Simulation summary

Within r²SCAN+rVV10, the reaction O-H* + Hf(MeCp)2Me(OMe) → O-Hf(MeCp)2(OMe)* + CH4 (first ligand exchange) on hydroxylated monoclinic-phase HfO$_2$ ($\bar{1}$11), OH site density 2.3 per nm² terminal plus 2.3 per nm² bridging (1.31 nm² slab cell) (remark: not checked against measurements) is found to have a binding energy before reaction (negative if bound) of -1.59 eV and an energy of reaction from isolated reactants to isolated products, at the best site identified of -3.40 eV. The ligand transfer F* + SiCl4 → Cl* + SiFCl3, which hands Cl to a top Al atom (originally bonded to 4 F and 2 O) on non-crystalline AlOF (lateral cell area of 1.39 nm²) was studied in ωB97M-V//r²SCAN+rVV10 (remark: not checked against measurements; one site of one small amorphous model; the starting site has a lower form), where its initial-state adsorption energy E$_{ads}$ (negative values indicate binding) equals -0.55 eV, its reaction energy at infinite separation of both reactants and products equals -0.24 eV, its energy of the adsorbed product state with respect to the separated reactants equals -0.97 eV and its reaction energy of the product desorption step equals 0.73 eV. The reaction NH3(g) → NH2* + H* (dissociative adsorption; NH2 goes to the Si atom and H to the C atom) at two bonded surface atoms (bare Si and bare C) on 4H-SiC(11$\bar{2}$0) with all other sites capped by H (1.07 nm² slab cell) was studied in RPBE//r²SCAN+rVV10 (remark: not checked against measurements), where its binding energy before reaction (negative if bound) equals -0.81 eV and its reaction energy relative to the separated reactants equals -2.65 eV. The reaction Si-H* + Si(nPr)(OMe)3 → Si-Si(nPr)(OMe)2* + MeOH (ligand exchange on a hydrogen-ended surface) on H-saturated Si(100)-(2×1) dimer surface, one H per dimer atom (1.18 nm² slab cell) was studied in RPBE//r²SCAN+rVV10 (remark: not checked against measurements), where its binding energy before reaction (negative if bound) equals 0.35 eV, its E$_{rxn}$ (separated products vs. separated reactants) equals 1.22 eV, its pre-desorption reaction energy, from separated reactants to adsorbed products equals 1.45 eV and its E$_{des}$ (product) equals -0.23 eV. The etch step NF3(g) → F (on 2 Cu) + NF2 (on 2 Cu) (NF3 breaking its N-F bond) on (110)-oriented copper with a clean surface (lateral cell area of 1.08 nm²) was studied in RPBE//r²SCAN+rVV10 (remark: not checked against measurements), where its initial-state adsorption energy E$_{ads}$ (negative values indicate binding) equals 0.33 eV and its reaction energy from the separated reactants to the product equals -1.61 eV. Within r²SCAN+rVV10, the reaction PH3(g) + H* → PH2* + H2(g) (exchange with a surface group; the two bonds swap partners) at a surface Ge atom on H-passivated Ge(001)-(2×1) (2.56 nm² slab cell) (remark: not checked against measurements) is found to have a binding energy before reaction (negative if bound) of -0.23 eV, an E$_{rxn}$ (separated products vs. separated reactants) of -0.32 eV, a pre-desorption reaction energy, from separated reactants to adsorbed products of -0.34 eV and an E$_{des}$ (product) of 0.02 eV. The etch step (*Ge)(*GeH)(*Si)Si(OH) + HF(g) → (*Ge)(*GeH)(*Si)SiF + H2O(g) (HF replacing OH) on (OH + H)/Si$_{0.5}$Ge$_{0.5}$(100) (one Si–OH and one Ge–H per dimer, alternate sides of the row) (reacting Si initially bonded to O (1.66 Å), Si (2.36 Å), Ge (2.40 Å) and Ge (2.47 Å), breaking the 1.66 Å bond, cell area 1.22 nm²) was studied in r²SCAN+rVV10 (remark: not checked against measurements; one random arrangement of the alloy), where its binding energy of the reactant to the surface (negative if bound) equals -0.70 eV, its energy of reaction for infinitely separated reactants and products equals -0.40 eV, its energy change on forming the adsorbed products from the separated reactants equals -0.75 eV and its energy required to desorb the volatile reaction product equals 0.35 eV. Within r²SCAN+rVV10, the reaction O-TaCl4* + H → O-TaCl3* + HCl (ligand's removal by a hydrogen atom; following O-H* + TaCl5 → O-TaCl4* + HCl; the grafted Ta is bonded to one O and one OH of the surface) on (101) face of α-cristobalite (SiO$_2$) bearing 4.9 single silanols (≡Si–OH) per square nanometre (periodic cell with a 1.63 nm² cross section) (remark: not checked against measurements; no other adsorption site was searched) is found to have an initial-state adsorption energy ΔE$_{ads}$ (negative if energetically favourable) of -0.06 eV. Within rev-vdW-DF2//r²SCAN+rVV10, the etch step (*N)2(*NH)Si(NH2) + HF(g) → (*N)(*NH)SiF(NH2) + *NH (HF breaking the Si-N back bond (to *N), with a neighbouring group of the surface as the proton's relay) on β-phase Si$_3$N$_4$(0001) with mixed surface termination, 6.0 NH$_2$ plus 6.0 NH per nm² (lateral cell area of 1.50 nm²) (remark: not checked against measurements) is found to have an initial-state adsorption energy E$_{ads}$ (negative values indicate binding) of -0.71 eV. The reaction O-H* + SiH4 → O-SiH3* + H2 (first ligand exchange) on hydroxylated (0001) surface of α-Al$_2$O$_3$ with a bridging OH density of 15.3 nm⁻² (1.37 nm² slab cell) was studied in HSE06-D3(BJ)//r²SCAN+rVV10 (remark: not checked against measurements), where its binding energy before reaction (negative if bound) equals -0.37 eV, its E$_{rxn}$ (separated products vs. separated reactants) equals 0.75 eV, its energy of reaction from isolated reactants to isolated products, at the best site identified equals -1.00 eV, its pre-desorption reaction energy, from separated reactants to adsorbed products equals 0.63 eV and its E$_{des}$ (product) equals 0.12 eV. Within ωB97M-V//r²SCAN+rVV10, the reaction C3H8(g) → CH(CH3)2* + H* (dissociative adsorption; CH(CH3)2 goes to the Al rest atom and H to the Al adatom) at an adatom and the nearest rest atom (bare Al and bare Al) on 2×2 Al adatom structure of clean AlN(0001) (1.00 nm² slab cell) (remark: not checked against measurements) is found to have a binding energy before reaction (negative if bound) of -0.33 eV and a reaction energy relative to the separated reactants of -0.81 eV. The etch step *ZnF + HF(g) → *ZnF-F + H (on 1 O) (HF splitting its H-F bond) on fluorinated wurtzite ZnO(0001), with 5.6 bridging F per nm² (initial-state bond distances from one O at the site to Zn: 1.93, 1.93, 1.93 and 1.98 Å, surface cell of 1.08 nm²) was studied in HSE06-D3(BJ)//r²SCAN+rVV10 (remark: not checked against measurements; the polar slab has an unscreened field), where its binding energy of the reactant to the surface (negative if bound) equals -0.94 eV and its reaction energy from separated reactants to product equals -0.12 eV. Within ωB97M-V//r²SCAN+rVV10, the reaction O-H* + MoO2Cl2 → O-MoO2Cl* + HCl (first ligand exchange) on hydroxylated monoclinic ZrO2(-111), with 4.5 bridging OH per nm² (1.33 nm² cell) (remark: not checked against measurements) is found to have a binding energy before reaction (negative if bound) of -2.72 eV, an E$_{rxn}$ (separated products vs. separated reactants) of -1.94 eV, a pre-desorption reaction energy, from separated reactants to adsorbed products of -2.28 eV and an E$_{des}$ (product) of 0.34 eV. Within HSE06-D3(BJ)//r²SCAN+rVV10 with a ωB97M-V cluster correction, the reaction Si2H6(g) → SiH3* + SiH3* (dissociative adsorption; SiH3 goes to the Si atom and SiH3 to the Sn atom) at the two atoms of one dimer (bare Si and bare Sn) on 2×1-reconstructed Si(001), otherwise H-terminated (2.36 nm² slab cell) (remark: not checked against measurements) is found to have a binding energy before reaction (negative if bound) of -0.63 eV. Within RPBE//r²SCAN+rVV10, the reaction O-Ta(NMe2)4* + H2O → O-Ta(NMe2)3(OH)* + HNMe2 (co-reactant's ligand exchange; following O-H* + Ta(NMe2)5 → O-Ta(NMe2)4* + HNMe2; the grafted Ta is bonded to two O of the surface) on amorphous InGaZnO$_4$ surface bearing 6.9 OH groups per nm² (1.16 nm² slab cell) (remark: not checked against measurements; one patch of a glass that a learned potential made) is found to have a binding energy before reaction (negative if bound) of -0.22 eV, an E$_{rxn}$ (separated products vs. separated reactants) of -1.19 eV, a pre-desorption reaction energy, from separated reactants to adsorbed products of -1.12 eV and an E$_{des}$ (product) of -0.07 eV.